Computed values

Calculations on HgZn₂BeSe₄ (I4̄) with a fit to the RPA's screening (on r2SCAN's bands) yield an inverse range of the screening of 1.22 Å⁻¹.
Calculations on Cs₂CuNbTe₄ (Pca2₁) (temperature: 300) with r2SCAN meta-GGA yield a lattice thermal conductivity along c at 300 K by the Boltzmann equation in r2SCAN of 0.19 W/(m K).
Calculations on ZnPtS2 (P42/mmc) (carriers: both) with a thermal average over PBEsol's bands (fitted to HSE06's) yield an electrons' conductivity mass on HSE06's bands of 0.365 mₑ.
Calculations on Ba₃Sn₂SbO₉ (P3̄m1) with r2SCAN meta-GGA yield a formation energy of -2.37 eV per atom.
With full matrix elements in PBEsol, on HSE06's bands, we obtain for CdI2-type tin diselenide an electron mobility from full matrix elements of 90 cm²/(V s).
Calculations on Sn5TeS4 (Cmc21) with HSE06 hybrid DFT yield a calculated least direct gap of 1.17 eV.
With r2SCAN+rVV10, we obtain for Sr₂PdO₃ (Immm) a net magnetic moment of 0.00 μB per atom.
Calculations on aluminum oxyfluoride (R3m) with r2SCAN+rVV10 yield a volume of 10.4 Å³ per atom.
With r2SCAN meta-GGA, we obtain for Pm2GeO5 (P21/c) a shear modulus of 53 GPa and a Young's modulus of 140 GPa.
Calculations on the (10-10) surface of 2H-BaNiO3 (P63/mmc) (no spin) with r2SCAN+U+rVV10 yield an ionization potential of 4.22 eV.
With Boltzmann equation in the hybrid HSE06, we obtain for CuMg₅O₆ (Pmma) (temperature: 300) (remark: without scattering by spins) a mean lattice thermal conductivity in HSE06 at 300 K of 21.7 W/(m K), a lattice thermal conductivity in its worst direction at 300 K by the Boltzmann equation in HSE06 of 17.58 W/(m K) and a ratio of the best direction's lattice thermal conductivity to the worst's at 300 K by the Boltzmann equation in HSE06 of 1.37.
With r2SCAN meta-GGA, we obtain for ordered Ge₀.₇₅Si₀.₂₅S₂ (P2₁/m) (remark: relaxed again to a c axis 7% longer than its try's) an electronic permittivity of 5.00.
With HSE06 hybrid DFT, we obtain for Sm₂O₂Te (I4/mmm) (remark: or more, without spin-orbit coupling) an electron mass in HSE06, in the heaviest direction of 50 mₑ.
With r2SCAN meta-GGA, we obtain for CsSc2SbO6 (R-3) a volume of 18.5 Å³ per atom.
Calculations on Ti₂Ta₂C₃Cl₂ (P3̄m1) (spin-orbit: if heavy) with Eliashberg theory (on r2SCAN's linear response, with PBEsol's spin-orbit correction) yield a superconducting temperature by isotropic Eliashberg theory in r2SCAN, with any correction for spin-orbit coupling of 7.2 K, a superconducting temperature by anisotropic Eliashberg theory in r2SCAN, with any correction for spin-orbit coupling of 7.8 K, an electron-phonon coupling λ in r2SCAN, with any correction for spin-orbit coupling of 0.75, a logarithmic mean energy of the phonons that couple in r2SCAN, with any correction for spin-orbit coupling of 22.0 meV, a Sommerfeld coefficient γ in r2SCAN, with any correction for spin-orbit coupling of 15.60 mJ/(mol K²) and a London penetration depth without defects in r2SCAN, with any correction for spin-orbit coupling of 68 nm.
Calculations on NaInBiSb₃ (Pnma) (temperature: 600, bands: hse06, carriers: electrons, doping: 19) with phonons at Γ and the response to a field (r2SCAN) yield a static permittivity, as AMSET was given it of 19.2 and a polar phonon's effective energy of 11 meV.
Calculations on TaWSe (P4/nmm) with r2SCAN, from the optical spectrum yield a plasma energy of the free electrons of 4.12 eV.
With HSE06 hybrid DFT, we obtain for CdIn6Sb4Se4 (F-43m) (remark: without spin-orbit coupling) a calculated band gap of 0.22 eV.
With rev-vdW-DF2, we obtain for Ge₄AsTe₄ (Cm) a formation energy of -0.07 eV per atom.
Calculations on the (010) titanium dioxide surface (Pbcn) with r2SCAN meta-GGA yield an ionization potential of 7.20 eV. Experiment gives TiO2 (phase not stated) an ionisation energy of 7.3 eV.
Calculations on tristrontium tungstate (P2₁/c) with r2SCAN+U yield a formation energy of -2.99 eV per atom.
Calculations on HgCdTeSe (R3m) with r2SCAN meta-GGA yield a density of 6.69 g/cm³, an energy above competing phases of 42 meV/atom and a states at Fermi level of 0.00 per eV per atom.
With Meep, on r2SCAN+D4 with the gap of HSE06, we obtain for AgInTeSe (I2₁2₁2₁) (gap: HSE06, wavelength: 248, period: 100, width: 30, height: 150) a wire-grid extinction ratio at 248 nm of 49.9 dB and a wire-grid transmittance at 248 nm of 42 %.
Calculations on WSi2O6 (C2/c) with r2SCAN+U yield a calculated least direct gap of 1.93 eV.